Computed values

crystalline Hf3MoN4 on an Al2O3 substrate; r2SCAN with HSE06 band edges (remark: a learned potential made the glass; doubtful); Schottky barrier to the valence band: 3.33 eV
P42/mnm MgF2(100) on P4/nmm BaZrN2(001); r2SCAN+rVV10 with HSE06 band edges; Ev(MgF2) - Ev(BaZrN2): -8.57 eV; Ec(MgF2) - Ec(BaZrN2): -0.92 eV
In0.5Al0.5As/In0.5Ga0.5As(001) heterostructure with an interfacial As atom replaced by Te, 1.44×10¹⁴ per cm²; HSE06; site energy when replacing arsenic in the interior of In0.5Ga0.5As, with the main interface site taken as zero: -0.06 eV; energy relative to the main interface site (As site, third atomic layer of In0.5Ga0.5As): 0.00 eV; relative energy E_rel at the arsenic site in the 1st atomic plane of In0.5Ga0.5As (main interface site taken as zero): 0.06 eV; site energy when replacing arsenic in the interior of In0.5Al0.5As, with the main interface site taken as zero: 0.21 eV
InTa on a ZrO2 substrate; r2SCAN with HSE06 band edges (remark: a learned potential made the glass; doubtful); Schottky barrier to the valence band: 3.90 eV
crystalline V3MoC4 on an Al2O3 substrate, with 4.5 O/nm² at the interface; r2SCAN (remark: a learned potential made the glass; this method failed its lab check); eWF: 4.428 eV
MAX-phase Ti2AlN(10-10) on a hexagonal GaN(10-10) substrate; r2SCAN+rVV10; shortest interatomic distance across the interface: 1.89 Å; interfacial dipole energy: -0.33 eV
hexagonal BeO(0001)A on a tetragonal La2Pd2O5(110) substrate; r2SCAN+rVV10; interfacial work of separation: 1.60 J m-2; shortest interatomic distance across the interface: 1.64 Å; interfacial dipole energy: 1.59 eV
Ni(001) coating on SrF2(111); r2SCAN+rVV10 (remark: this method failed a lab check: a work of adhesion's change between two substrates); interfacial work of separation: 0.65 J m-2; adhesion work (no more than twice the surface energy of the metal): 0.65 J m-2; contact angle θ: 141 deg